regular Zn atom (as a self-trapping site) near the interface of amorphous Al2O3 on amorphous InGaZn4O7, 3.5 Å deep in the a-InGaZn4O7 layer measured from interface 2, bonded to 4 O by HSE06 (remark: one site in one model; shallow levels aren't counted) -> thermodynamically stable charge state for all Fermi levels in the gap of amorphous InGaZn4O7 0.00 e
amorphous HfO2 on monolayer MoS2, O atom (bonded to 4 Hf at 2.09 to 2.39 Å; 4.6 Å from the defect's centre; 5.1 Å into the amorphous HfO2 from the other interface) at an O vacancy (charge +2; 4.2 Å into the amorphous HfO2 from the interface) in a stack by r2SCAN ΔSCF on HSE06+D3(BJ) geometries (remark: atoms' shifts narrowly missed their lab check; one small model of the interface) -> ΔBE(O 1s) vs. the interior mean of defect-free amorphous HfO2 0.78 eV
product adduct in the gas-phase ligand-exchange reaction of WH3F3 with AlH3 to give WH4F2 and AlH2F, S = 0 by ωB97M-V//ωB97X-D3(BJ) (remark: not checked against measurements) -> H(298 K) − ΣH(free reactants, 298 K) -253.3 kJ mol⁻¹
reactant complex of the gas-phase ligand exchange Ti(N(CH3)2)2Cl2 + BH3 → TiH(N(CH3)2)2Cl + BH2Cl, S = 0 by ωB97X-D3(BJ) -> B-Cl internuclear distance for the bond formed in going from reactants to products 2.18 Å, bond order (Mayer) of the B–Cl bond formed on going from reactants to products 0.46